Simulation summary

With HSE06, we obtain for InSb₂O₄Br (P4/mmm) a CBM effective mass of 0.26 m_0.

Calculations on NbCo₂Pt (Fm3̄m) with optB88-vdW yield a DOS near EF (about ±0.2 eV) of 1.437 states/eV per atom, an average electron speed at the Fermi level of 2.065 10⁵ m/s, a spin polarisation of the electronic states near the Fermi level of -50.18 % and a largest on-site spin moment of 0.375 Bohr magnetons.

Calculations on Ti₂GaP (Cmcm) with BEEF-vdW yield a mean atomic volume of 16.2 Å³/atom.

With r2SCAN, we obtain for AlCo₃Pt₂ (P2/m) (cell parameters taken from FeCo₃Pt₂) a net magnetization of 0.97 μ_B/atom.

Calculations on Y₂RuAl (P4/mmm) with OFR2 yield a DOS near EF (about ±0.2 eV) of 0.513 states/eV per atom and an average electron speed at the Fermi level of 4.918 10⁵ m/s.

With PBEsol, we obtain for MnNiO₂ (Cmmm) (external pressure of 12 GPa) a mean atomic volume of 8.8 Å³/atom.

Calculations on sulphur (C222₁) ((001)-plane biaxial strain: +1.5%) with rev-vdW-DF2 yield a strain-induced change in total energy of 0.265 meV per atom and an average in-plane stress (tensile positive) of 0.357 GPa.

Calculations on RhPt₃ (Pm3̄m) with r2SCAN yield a room-temperature resistivity of 10.4 micro-ohm cm.

Calculations on MgSnP₂O₈ (C2/m) ((100)-plane biaxial strain: -1%) with HSE06+BSE yield a lowest direct exciton binding energy of 0.676 eV and a real part of the complex refractive index at 589 nm with excitonic effects of 1.770.

With HSE06, we obtain for Nb₆C₂ON₃ (Cm) (ε_biax = +2.4% in the (001) plane, all other strains zero) a DOS near EF (about ±0.4 eV) of 0.120 states/eV per atom, a strain-induced change in total energy of 27.70 meV per atom and an average in-plane stress (tensile positive) of 15.27 GPa.

With LDA+U, we obtain for NaLiZnSe2 (Cm) a calculated bandgap energy of 1.38 eV.

With HSE06, we obtain for LaAu₅ (F4̄3m) a formation energy from the elements of -0.51 eV per atom.

With r2SCAN, we obtain for CdZn2SeTe2 (I-4m2) a mass density of 5.591 g cm⁻³, an average distance from each atom to its closest neighbor of 2.606 angstrom, a cell length a of 4.318 angstrom, a unit-cell parameter c of 18.40 angstrom and an average distance from the Zn site to its 4 nearest neighbors of 2.578 angstrom.

Calculations on Ag2Au (I4/mmm) with RPA@r²SCAN yield a formation energy from the elements of -0.04 eV per atom.

With HSE06, we obtain for ZrTi₂SiO₈ (Cmmm) a calculated bandgap energy of 3.51 eV.

With HSE06, we obtain for ordered Hf₀.₅Zr₀.₅As₀.₅P₀.₅ (R3m) a mean atomic volume of 18.9 Å³/atom.

With r2SCAN, we obtain for BaLaNO (Cm) a cell length a of 6.596 angstrom, a lattice constant b of 3.809 angstrom, a unit-cell parameter c of 6.723 angstrom, a mass density of 6.372 g cm⁻³, an average distance from each atom to its closest neighbor of 2.608 angstrom and an average distance from Ba to its 6 nearest neighbors of 2.839 angstrom.

Calculations on MgCa3O4 (P-43m) with GAM (remark: without LO-TO splitting) yield an ω_max(Γ) of 459 cm⁻¹.

Calculations on ZnTa2O6 (C2/m) with r2SCAN yield a CBM effective mass of 0.93 m_0.

With PET-OMAD-S (machine-learned potential), we obtain for TiNbWAl (I4/mmm) a mean atomic volume of 16.2 Å³/atom.

With PBEsol, we obtain for Pb₅Sn₂S₅Se₂ (R3m) a mean atomic volume of 25.9 Å³/atom.

With r2SCAN, we obtain for BeCd₂ZnS₄ (R3m) (+1.2% [112̄0] uniaxial strain) a mean atomic volume of 21.1 Å³/atom.

Calculations on Au₂CuZn (P4/mmm) with LAK (remark: doubtful: it includes the strain energy of another functional's geometry) yield a formation energy from the elements of -0.09 eV per atom.

Calculations on Ba₂LaFeO₆ (Fm3̄m) (cell parameters taken from Ba₂ScFeO₆) with LC-ωPBE yield a largest on-site spin moment of 2.497 Bohr magnetons.